Calculated properties

crystal & system & theory & remark & result \\
\hline
F at the Σ3 (111)[1-10] symmetric tilt grain boundary (coherent twin) in fcc Al & 1.21 solute atoms per nm² & RPBE & the same calculation in r2SCAN missed its lab check; the solute's site lies off the boundary plane & solute segregation energy from its most stable site in bulk Al to the most favourable segregation site (negative for exothermic segregation) -0.04 eV \\
H migration along the Ti-terminated Al(111)/TiN(111) coincidence interface & near-coincidence 13:12 cell, rotated through 16.1°, TiN layer under -1.7% and -1.7% in-plane strain & RPBE & the same calculation in r2SCAN missed its lab check; an idealized interface & segregation energy relative to the most stable site in bulk Al (negative = favourable) -0.61 eV \\